First-principles data

Q: What does r²SCAN give for SiO2 (space group P4_2/mnm) (rutile-type structure, uniaxial tension along [100], other stresses relaxed) (remark: this method missed its lab check; in r2SCAN an instability sets in before the peak)?
A: The ideal tensile strength (first peak of the true stress) is 36.0 GPa and the ratio of the ideal strength to the Young's modulus is 0.106.

Q: What does harmonic transition-state theory on rev-vdW-DF2 give for the reaction P(CH3)2* → PCH3* + CH3* on Al/Cu-terminated θ-CuAl2(101) (remark: this method missed its lab check on barriers; the surface itself rearranges)?
A: The log10 of the forward rate constant in s⁻¹ (200 °C) is -3.3, the log10 of the forward rate constant in s⁻¹ (300 °C) is -0.5, the log10 of the forward rate constant in s⁻¹ (400 °C) is 1.4 and the log10 of the backward rate constant in s⁻¹ (300 °C, per site at unit coverages) is -1.1.

Task: estimate the harmonic transition-state theory on rev-vdW-DF2 result for N2O* → N2* + O* on acac-precovered Ir(111) (3.1 acac/nm²) (1.61 nm² cell, acac: acetylacetonate) (remark: this method missed its lab check on clean surfaces' barriers; the layer has a lower arrangement that the search missed; the search may have missed a lower arrangement of the layer).
Answer: log10 of the reaction probability per collision from the gas (300 °C, if the layer doesn't block it) 0.0

Q: What does ωB97M-V/SMD//B3LYP-D4 give for the wet-etch reaction in which liquid water breaks the Ge-Ge bond of germanium modeled as a GeH2(GeH3)-GeH3 cluster (no further explicit waters, etchant at 1 mol/L, direct path with no adduct) (remark: this method missed its lab check)?
A: The electronic energy of the reactant complex relative to the separated reactants is -11.4 kJ/mol, the electronic energy of the transition state relative to the separated reactants (Ge-O forms, Ge-Ge breaks and H transfer) is 171.0 kJ/mol and the electronic energy of the product complex relative to the separated reactants is 14.6 kJ/mol.

Task: estimate the r²SCAN+rVV10 + harmonic transition-state theory on rescaled rev-vdW-DF2 geometries and vibrations result for near-surface diffusion of F deeper into Co/Si-terminated CoSi2(110) (most weakly bound F adatom at a coverage of 4.9 atoms/nm² (4 per cell), the rest remaining adsorbed, from its most stable surface site to its most stable subsurface site within 2.15 Å of the surface) (remark: not checked against measurements).
Answer: log10 of the rate constant in s⁻¹ (200 °C) -33.5, log10 of the rate constant in s⁻¹ (300 °C) -25.5 and log10 of the rate constant in s⁻¹ (400 °C) -19.8

Q: What does r²SCAN give for the recoil ejection of O from the surface of initially bare TiN(100), then modified (added O: 16.8 per nm²) (kick along the outward normal to the O atom, which has 2 O-Ti bonds to the surface and lies 3.24 Å below the highest atom, 0.71 nm² cell at 0 K)?
A: The mean length of its O-Ti bonds to the surface (before the kick) is 1.85 Å, the Bader charge of the kicked O (before the kick) is -1.09 e and the mean Bader charge of the Ti bonded to it (before the kick) is 2.10 e.

Q: What does HSEsol give for La on Hf's site next to Ti on Hf's site in HfSiO4 (space group I41/amd) (in its lowest form at each charge) (remark: not checked against measurements)?
A: The relaxation volume (charge +1, Fermi level at the valence band top) is 11.5 Å³ and the relaxation volume (charge +1, Fermi level at the conduction band bottom) is 15.1 Å³.

Task: estimate the TASK result for O_i point defect near the interface of a-HfO2 on a-Al2O3 (0.9 Å into the amorphous HfO2 from interface 1, bonded to 1 Hf + 1 O at charge +2, bonded to 2 Al + 1 Hf at charge -2) (remark: one site in one model; includes a wider rearrangement of the stack; not converged with the cell's size; the same calculation in HSE06 missed its lab check).
Answer: effective correlation energy U (charge +1) 0.21 eV

Q: What does harmonic transition-state theory on optB88-vdW//rev-vdW-DF2 give for the reaction SiH3N(CH3)2* → N(CH3)2* + SiH3* on Si-terminated MnP-type RhSi(011) (axes b < a < c) precovered with 7.6 Cl per nm² (in-plane cell area 1.58 nm²) (remark: the same calculation in rev-vdW-DF2 missed its lab check on clean surfaces' barriers; the layer rearranges into a higher form than its reference, and a lower one may exist; may be too fast, as any rise to the separated fragments isn't counted)?
A: The log10 of the forward rate constant in s⁻¹ (200 °C) is 7.8, the log10 of the forward rate constant in s⁻¹ (300 °C) is 8.7 and the log10 of the forward rate constant in s⁻¹ (400 °C) is 9.3.

Q: What does HSE06 + one-dimensional multiphonon theory give for the N_O defect in hafnium zirconium oxide (HfZrO4) (space group Pc) (on the O sublattice with 2 Hf and 1 Zr neighbours, average bond length 2.11 Å, total magnetization 1 μB for q = +2 and 0 μB for q = +1, in a metastable structure at q = +2) (remark: the host also self-traps holes; from an extrapolated curve; other routes probably dominate; such values missed their lab check badly, and real capture can be far faster)?
A: The direct multiphonon capture cross-section at 300 K (hole capture at charge +1) is 1.7e-18 cm², the direct multiphonon capture cross-section at 150 K (hole capture at charge +1) is 4.9e-19 cm², the direct multiphonon capture cross-section at 450 K (hole capture at charge +1) is 2.8e-18 cm², the direct multiphonon capture coefficient at 300 K (hole capture at charge +1) is 1.2e-11 cm³/s and the activation energy of the capture cross-section near 300 K (hole capture at charge +1) is 0.04 eV.

Task: estimate the HSE06 on r²SCAN geometries result for cadmium on the silicon site at the undissociated 60° dislocation in Si (space group Fd-3m) (Burgers vector 1/2⟨110⟩, line along ⟨110⟩, glide plane (111), core structure: glide set, with a 5/7 ring and its core atoms paired along the line, one defect per 15.4 Å of line) (remark: not checked against measurements).
Answer: most stable charge state (at the core, Fermi level at mid-gap) -1 e, most stable charge state (in the bulk, Fermi level at mid-gap) -1 e, transition level above the bulk valence band (0/-1, at the core) 0.28 eV, transition level above the bulk valence band (+1/0, in the bulk) 0.20 eV, transition level above the bulk valence band (0/-1, in the bulk) 0.47 eV and transition level above the bulk valence band (-1/-2, in the bulk) 0.83 eV

Task: estimate the harmonic transition-state theory on RPBE//rev-vdW-DF2 result for the MoO2Br2* + H* → MoO2Br* + HBr* step on Si-terminated MoSi2(112) (tetragonal phase) at 7.3 nm⁻² H precoverage (in-plane cell area 1.24 nm²) (remark: the surface itself rearranges; the layer rearranges into a higher form than its reference, and a lower one may exist; may be too fast, as any rise to the separated fragments isn't counted).
Answer: log10 of the forward rate constant in s⁻¹ (200 °C, per site at unit coverages) 3.1, log10 of the forward rate constant in s⁻¹ (300 °C, per site at unit coverages) 5.1 and log10 of the forward rate constant in s⁻¹ (400 °C, per site at unit coverages) 6.5

Q: What does rev-vdW-DF2 give for MoCl4 adsorbed on CO-precovered Mo(321) with 7.2 CO per nm² (in-plane cell area 1.11 nm²) (remark: the layer rearranges into a higher form than its reference, and a lower one may exist)?
A: The shortest bond from adsorbate Mo to surface Mo is 2.50 Å, the shortest bond from adsorbate Cl to surface Mo is 2.48 Å and the longest Mo-Cl bond length within the adsorbate is 2.44 Å.

Task: estimate the r²SCAN result for hydrogen interstitial defect in amorphous In-Sn-Zn oxide of metal composition In:Sn:Zn = 4:1:1 (charge -1 (hydroxyl), O–In bond lengths 2.14, 2.19 and 2.29 Å, H to next O 1.7 Å) (remark: a learned potential made the glass; this method's wavenumbers just missed their lab check).
Answer: harmonic O-H stretch wavenumber 3250 cm-1, O-H bond length 0.987 Å and Bader charge of H 0.59 e

Task: estimate the r²SCAN result for a Zn atom (bonded to 4 O at 1.96 to 2.02 Å) in amorphous Ga-Zn-O with Ga:Zn = 1:5 (melt-quench model no. 6, without defects) (remark: such values missed their lab check; a learned potential made the glass).
Answer: quadrupole coupling C_Q of ⁶⁷Zn -13.2 MHz and field-gradient asymmetry η 0.84

Q: What does HSE06 ΔSCF on r²SCAN+rVV10 geometries give for an F atom (bonded to Cl) of intact adsorbed ClF3 on clean (100) surface of MgO (adsorbate coverage of 0.71 per nm²) (remark: its lab check passed, but had no case like this; at best metastable, as a reacted form is lower; less sure, as electrons probably drifted into a level that the hole pulls down)?
A: The core-level F 1s binding energy (from the vacuum level of the adsorbate-free surface, calibrated to one measured line) is 688.34 eV.